Computed values

Compound; Symmetry; Case; Functional; Calculated band gap [eV]
Nb2Pd3; Immm, no. 71; uniaxially strained by +1.5% along [010]; HSEsol+SOC; 0.00